DFT results

Crystal, Case, Theory, Remark, Piezoelectric coefficient e33 [C m⁻²], Piezoelectric coefficient e31 [C m⁻²], Piezoelectric coefficient e15 [C m⁻²], "Effective piezoelectric stress coefficient e31,f of a clamped film [C m⁻²]"
wz-Al₀.₇₅Sc₀.₂₅N with a cation-site In concentration of 16.7%, "cell and ions relaxed to zero stress, one Al₂₈Sc₁₂In₈N₄₈ SQS cell, single ferroelectric domain", DFT (PBEsol), not checked against measurements, 1.97, -0.68, -0.32, -1.71